Simulation summary

With G0W0 from r²SCAN + r²SCAN relaxation energies, we obtain for a substitutional carbon impurity at the oxygen site (C<sub>O</sub>) in trigonal YOF (remark: the host's gap may be too narrow; not converged with the cell's size; not checked against measurements) a (1-/2-) thermodynamic transition level above the valence band edge of 4.79 eV.
With DFT-HSE06, we obtain for a substitutional zirconium impurity at the lanthanum site (Zr<sub>La</sub>) in hexagonal La<sub>2</sub>O<sub>3</sub> (in its lowest form at each charge) (remark: not checked against measurements) an Ω<sub>rel</sub> for q = -1 with E<sub>F</sub> at the valence-band maximum of -0.8 Å³, a defect relaxation volume in charge state -1 at E<sub>F</sub> = E<sub>CBM</sub> of -1.6 Å³, a strain derivative of the defect formation energy, dE_f/dε, for biaxial tension in the (001) plane, q = -1, E<sub>F</sub> at the VBM of -15 meV/%, a dE_f/dε for uniaxial stress ∥ [100] (ε > 0 in tension, q = -1, E<sub>F</sub> = E<sub>VBM</sub>, min. over orientations) of -60 meV/% and a max ∂E<sub>form</sub>/∂ε for [100] uniaxial stress, tension positive, maximum taken over orientations, charge state q = -1, ε<sub>F</sub> = VBM of 27 meV/%.
With r²SCAN (VASP), we obtain for Pb_Ge at the (111) extrinsic stacking fault in Ge (Fd-3m) (charge 0) a relaxation volume at a bulk-like site far from the fault plane of 14.7 Å³.
Calculations on a Si atom (bonded to 2 Si at 2.35 Å and 2 Ge at 2.38 Å; 9.1 Å into the Si0.5Ge0.5 from the interface) in a stack of SiO<sub>2</sub>/Si<sub>0.5</sub>Ge<sub>0.5</sub>(001) strained to Si with PBEsol ΔSCF on HSE06 geometries (remark: atoms' shifts narrowly missed their lab check; one small model of the interface; the alloy is an ordered stand-in; the frozen core made Si's shifts 12% too large in test molecules) yield a Si 2p binding energy shift relative to the average inside the Si<sub>0.5</sub>Ge<sub>0.5</sub> layer of 0.00 eV, an initial-state contribution to the Si 2p core-level shift relative to the mean line inside the Si<sub>0.5</sub>Ge<sub>0.5</sub> of 0.00 eV and a final-state part of the Si 2p CLS (vs. Si<sub>0.5</sub>Ge<sub>0.5</sub> interior mean) of 0.00 eV.